Formula	Space group	System	Theory	Phonon-limited resistivity at 77 K from the Ziman formula (r2SCAN, including any spin-orbit correction) [μΩ-cm]
C1 Ta1 Ti3	C2/m, #12	-	the Boltzmann equation for a metal (r2SCAN, scaled by Ziman's formula, with PBEsol's spin-orbit correction)	24.61
Br1 C2 Th3	P6$_3$/mmc, #194	-	the Boltzmann equation for a metal (r2SCAN, scaled by Ziman's formula, with PBEsol's spin-orbit correction)	22.09
Ga3 Ru4 W1	Im$\bar{3}$m, #229	spin-orbit: if heavy	the Boltzmann equation for a metal (r2SCAN, scaled by Ziman's formula, with PBEsol's spin-orbit correction)	2.81
C2 Sc2 Ta1	P$\bar{3}$m1, #164	spin-orbit: if heavy	the Boltzmann equation for a metal (r2SCAN, scaled by Ziman's formula, with PBEsol's spin-orbit correction)	1.65
NaAuIn2	Cmcm	-	the Boltzmann equation for a metal (r2SCAN, scaled by Ziman's formula, with PBEsol's spin-orbit correction)	4.17
Y6Mg5Sn	Cmmm	-	the Boltzmann equation for a metal (r2SCAN, scaled by Ziman's formula, with PBEsol's spin-orbit correction)	10.10
Au3 In4 Rb1	P4/mmm, #123	-	the Boltzmann equation for a metal (r2SCAN, scaled by Ziman's formula, with PBEsol's spin-orbit correction)	5.80
Al3 Hf2 Zn1	R$\bar{3}$m, #166	-	the Boltzmann equation for a metal (r2SCAN, scaled by Ziman's formula, with PBEsol's spin-orbit correction)	2.29
Ge3 Sb1 Th2	Cmmm, #65	-	the Boltzmann equation for a metal (r2SCAN, scaled by Ziman's formula, with PBEsol's spin-orbit correction)	5.37
Bi1 Sc3 Te2	Immm, #71	-	the Boltzmann equation for a metal (r2SCAN, scaled by Ziman's formula, with PBEsol's spin-orbit correction)	7.75
HfTaSe	P4/nmm	spin-orbit: if heavy	the Boltzmann equation for a metal (r2SCAN, scaled by Ziman's formula, with PBEsol's spin-orbit correction)	12.16
La2 Te1	I4/mmm, #139	-	the Boltzmann equation for a metal (r2SCAN, scaled by Ziman's formula, with PBEsol's spin-orbit correction)	14.86
CsIrP	P4/nmm	-	the Boltzmann equation for a metal (r2SCAN, scaled by Ziman's formula, with PBEsol's spin-orbit correction)	4.31
W3Al2Si4	C2	-	the Boltzmann equation for a metal (r2SCAN, scaled by Ziman's formula, with PBEsol's spin-orbit correction)	5.85
Ca1 Pd1 Sn2	Cmcm, #63	-	the Boltzmann equation for a metal (r2SCAN, scaled by Ziman's formula, with PBEsol's spin-orbit correction)	4.28
Pb2 Pd3 Sb1	P6$_3$/mmc, #194	spin-orbit: if heavy	the Boltzmann equation for a metal (r2SCAN, scaled by Ziman's formula, with PBEsol's spin-orbit correction)	6.17